Simulation summary

1. MnGa in Cmcm: DFT (PBEsol) (remark: without LO-TO splitting) highest zone-center phonon 295 cm⁻¹
2. SrGaSn3 in I4mm: PET-OMAD-S (machine-learned potential) (remark: doubtful: this method may have relaxed the cell to another structure than the given one) shear modulus (Hill average) 10.46 GPa, Young's modulus (Hill average) 29.06 GPa